Simulation summary

DFT-r2SCAN run on Mn₂LiHS₂ (I4̄m2, tetragonal) finished: formation energy from the elements = -0.85 eV per atom
r²SCAN+rVV10 run on Lu2CCl2 (R-3m) finished: formation energy from the elements = -1.88 eV per atom
PBE0 run on AlLiCs₂Cl₆ (Fm3̄m, cubic) finished: formation energy from the elements = -1.94 eV per atom
r²SCAN+rVV10 run on YTiGe (P4/nmm) finished: formation energy from the elements = -0.83 eV per atom
DFT-r2SCAN run on GaNi₄Y (Cmmm, orthorhombic) finished: formation energy from the elements = -0.47 eV per atom
DFT-r2SCAN run on AuNa₂ (P6₃/mcm, hexagonal), spin-unpolarized finished: formation energy from the elements = -0.20 eV per atom
HSE06+D3 run on cubic perovskite NiAgF₃ finished: formation energy from the elements = -1.84 eV per atom
DFT-HSE06 run on KH₂AsO₂ (Imm2, orthorhombic) finished: formation energy from the elements = -0.85 eV per atom
DFT-PBE run on Fe₃TiSc₂Si₃ (Ima2, orthorhombic) finished: formation energy from the elements = -0.67 eV per atom
DFT-r2SCAN run on NaPdAs (I4/mmm) finished: formation energy from the elements = -0.53 eV per atom
DFT-r2SCAN run on Sn₃Au₂Mg (P4̄m2, tetragonal) finished: formation energy from the elements = -0.26 eV per atom
DFT-r2SCAN run on potassium difluorophosphate (P4̄, tetragonal) finished: formation energy from the elements = -2.65 eV per atom
DFT-r2SCAN run on RhKO₃ (Pm3̄m, cubic) finished: formation energy from the elements = -0.97 eV per atom
HSEsol run on SnCsBrCl₂ perovskite (P4/mmm, tetragonal) finished: formation energy from the elements = -1.44 eV per atom
DFT-r2SCAN run on Cu₄La₃SrO₁₂ (Im3̄, cubic) finished: formation energy from the elements = -2.10 eV per atom
DFT-r2SCAN run on LiV5O8 (Pmna) finished: formation energy from the elements = -2.58 eV per atom